Calculated properties

crystal	space group	functional	remark	result
thallium copper tin chloride TlCu2SnCl8	P-1, #2	r2SCAN+U+rVV10	-	heat of formation -0.96 eV/atom
LaPd6Pt6	Immm	r2SCAN	-	unscreened plasma energy of the conduction electrons 3.72 eV; smallest eigenvalue of the unscreened plasma frequency tensor 3.36 eV; lowest bulk plasmon energy 23.16 eV; negative of the ratio of the real to the imaginary part of the permittivity at 633 nm 0.47; solar absorptivity of the opaque material 31 %; daylight transmittance of a 10 nm film 23 %
hafnium iron boride Hf2FeB2	P4/mbm, #127	r2SCAN	-	magnetic moment per atom 0.00 μ_B/atom
Ba2MnTeSe2	Pnma	r2SCAN+rVV10	-	c-axis hole effective mass 0.60 m_0; effective hole mass parallel to a 1.4 m_0; b-axis hole mass mh,b 2.3 m_0
MgCoRuSn intermetallic	F-43m, #216	r2SCAN + spin-orbit coupling	-	MAE/V 0.28 MJ/m³; MAE 0.11 meV per magnetic atom
NH4AmHP3O10	P-1, #2	r2SCAN+rVV10	-	occupation n_2p per N atom 4.2; centre of gravity of the occupied N 2p states with respect to the top of the valence band -8.71 eV; occupation n_1s per H atom 0.4; centre of gravity of the occupied H 1s states with respect to the top of the valence band -8.83 eV; occupation n_6d per Am atom 1.1; centre of gravity of the occupied Am 6d states with respect to the top of the valence band -5.45 eV
SrIrSn	C2/m	r2SCAN	metallic, and in good metals electrons carry most of the heat	ratio of bulk modulus to shear modulus 2.02; compressional wave velocity 3.23 km s⁻¹; speed of sound (transverse waves) 1.76 km s⁻¹; average speed of sound 1.96 km s⁻¹; Debye temperature 196 K; minimum lattice thermal conductivity κ_min 0.42 W/(m·K)
lanthanum nickel antimonide LaNiSb	F-43m, #216	HSE06	-	calculated band gap 0.68 eV
Mg6AgZn5	Cmmm	r2SCAN	-	interband contribution to ε2 at 3 eV 5.8; interband contribution to ε2 at 5 eV 1.5
Pt3Bi4 intermetallic	C2/m, #12	r2SCAN+rVV10	-	density of states at the Fermi level with spin-orbit coupling 0.45 per eV per atom
Ru2Ba2As2N	C2/m, #12	r2SCAN	-	occupation n_5p per Ba atom 6.0; Ba 5p-band center vs. EF (occupied states) -13.77 eV; occupation n_4d per Ru atom 7.2; Ru 4d-band center vs. EF (occupied states) -2.95 eV; occupation n_4s per As atom 1.7; As 4s-band center vs. EF (occupied states) -11.44 eV
C9H8Br2O3	P21, #4	r2SCAN+rVV10	-	linear pressure coefficient of Eg -94.5 meV/GPa; calculated band gap volume deformation potential 1.50 eV; calculated volume deformation potential of the minimum direct band gap 1.24 eV; modulus of hydrostatic compression 15.9 GPa
HfCoZn11 intermetallic	C2/m, #12	r2SCAN	-	ħω_p 4.17 eV; RMS Fermi velocity 5.31 ×10⁵ m/s; ρ0λ product 17.5 ×10⁻¹⁶ Ω m²; lowest plasma frequency ωp 3.68 eV; maximum Drude plasma frequency 4.84 eV; electrical resistivity times electron mean free path (ρ·λ) for transport along the best axis 14.2 ×10⁻¹⁶ Ω m²
TmZn2	Imma	r2SCAN	-	interband contribution to ε2 at 0.5 eV 55; interband contribution to ε2 at 0.75 eV 61; interband contribution to ε2 at 1 eV 46; interband contribution to ε2 at 1.25 eV 24; interband contribution to ε2 at 1.5 eV 19; interband contribution to ε2 at 2 eV 12
Tl2SeS2	Cmc21	r2SCAN+rVV10	-	heat of formation -0.26 eV/atom
CaScAgSn intermetallic	F-43m, #216	r2SCAN	-	interband contribution to ε2 at 0.5 eV 18; interband contribution to ε2 at 0.75 eV 20; interband contribution to ε2 at 1 eV 30; interband contribution to ε2 at 1.25 eV 25; interband contribution to ε2 at 1.5 eV 20; interband contribution to ε2 at 2 eV 13